KCd$_{2}$InSe$_{4}$ [I$\bar{4}$2m, no. 121], (001)-plane biaxial strain: +1%
functional: r2SCAN
lattice strain perpendicular to the (001) planes: -2.912 %

Rb2BaSn2Te4 [C2/m], on the lattice of Cs2BaSn2Te4
functional: HSE06
calculated E$_{gap}$: 1.1 eV

YRh$_{2}$Al$_{2}$ [Fmmm, no. 69]
functional: LDA
mean density of states in a window of roughly ±0.4 eV centred on E$_{F}$: 0.501 states/eV per atom

YHfZr$_{2}$N [P4/mmm, no. 123], fixed ScHfZr$_{2}$N cell
functional: LDA
mean density of states in a window of roughly ±0.2 eV centred on E$_{F}$: 0.956 states/eV per atom

Be$_{2}$SnGeSb$_{2}$As$_{2}$ [C2, no. 5]
functional: HSE06
atomic volume: 24 A^3/atom

CaAg$_{2}$Se$_{2}$ [P$\bar{3}$m1, no. 164]
functional: vdW-DF-C09
softest optical mode frequency at q = 0 (negative if unstable): 74.12 1/cm

SnPb$_{5}$Si$_{2}$ [I$\bar{4}$, no. 82]
functional: HSE12s
calculated E$_{gap}$: 0.0 eV

SrCd$_{2}$F$_{6}$ [P$\bar{3}$1m, no. 162]
functional: G0W0+BSE
binding energy of the lowest zero-momentum exciton: 1.631 eV
energy of the lowest optically active exciton: 6.461 eV
589 nm refractive index with excitonic contributions included: 1.515

Li$_{2}$BaSe$_{2}$ [P$\bar{3}$m1, no. 164]
functional: RPA@r2SCAN
formation energy per atom: -1.8 eV/atom

K$_{2}$Sn$_{2}$PSb [P3m1, no. 156]
functional: MS2
formation energy per atom: -0.3 eV/atom

scandium dioxide [C2/m, no. 12], ε_[100] = +1.5%, uniaxial
functional: BLYP
strain energy: 1.628 meV/atom
uniaxial stress (+ tensile, − compressive): 3.181 GPa

MgZnSSe [R3m, no. 160], (10$\bar{1}$0)-plane biaxial strain: -0.8%
functional: PET-OMat-S+D3(BJ) (machine-learned potential)
atomic volume: 22 A^3/atom

Sc$_{2}$RuAl [Fm$\bar{3}$m, no. 225]
functional: PET-OMAD-S (machine-learned potential)
bulk modulus: 113 GPa

Pd7Hg [Fm-3m]
functional: PBEsol
ν$_{H}$: 0.378
longitudinal wave velocity of the polycrystalline aggregate: 4.440 km s⁻¹
polycrystalline transverse sound velocity: 1.967 km s⁻¹
θ$_{D}$ from the mean sound velocity: 267.4 K

Li2ClI [I-42d], -3% biaxial strain in the (001) plane
functional: evGW0@PBEsol
calculated E$_{gap}$: 6.9 eV

LaIrPt [P$\bar{6}$m2, no. 187], fixed LaIrNi cell
functional: rSCAN
mean density of states in a window of roughly ±0.2 eV centred on E$_{F}$: 0.430 states/eV per atom
Fermi velocity averaged over the Fermi surface: 2.701 10⁵ m/s

Co3Nb2O8 [P-1]
functional: HSE06
total magnetic moment per atom: 0.7 μB/atom

AuInSe$_{2}$ [R$\bar{3}$m, no. 166]
functional: PET-OMat-S (machine-learned potential)
bulk modulus: 44 GPa

AlCu [P6/mmm, no. 191], uniaxially strained by +2.4% along [1$\bar{1}$00], zero transverse strain
functional: HSEsol
remark: doubtful: differences from other cells or methods may come from unequal k-meshes, smearings or other settings; without LO-TO splitting
highest optical phonon frequency at Γ: 345 1/cm

BaSr3Ga4In4 [Pm]
functional: PET-OMat-S (machine-learned potential)
G$_{H}$: 18.85 GPa
Hill-averaged Young's modulus: 47.78 GPa
ν$_{H}$: 0.267
longitudinal wave velocity of the polycrystalline aggregate: 3.263 km s⁻¹
polycrystalline transverse sound velocity: 1.839 km s⁻¹
θ$_{D}$ from the mean sound velocity: 200.0 K

HfZrZn$_{2}$Cu$_{2}$Al$_{2}$ [P$\bar{4}$m2, no. 115]
functional: HSE06
mean density of states in a window of roughly ±0.2 eV centred on E$_{F}$: 0.239 states/eV per atom

K$_{2}$CuIrH$_{6}$ [P$\bar{3}$m1, no. 164]
functional: rev-vdW-DF2
softest optical mode frequency at q = 0 (negative if unstable): -138.5 1/cm

ScCu$_{2}$Ga$_{3}$ [P6/mmm, no. 191]
functional: r2SCAN
remark: without LO-TO splitting
highest optical phonon frequency at Γ: 312 1/cm

Hf$_{2}$V$_{3}$Co [R$\bar{3}$m, no. 166]
functional: r2SCAN
bulk resistivity at room temperature: 34 micro-ohm cm